{"compound": "monoclinic AgCuN2C2O2", "space_group": "C2/m", "method": "DFT-LDA", "remark": "doubtful: the cell and its end members may not have kept one structure", "energy of mixing from AgNCO and CuNCO in the Cmcm structure [meV/atom]": -2.447}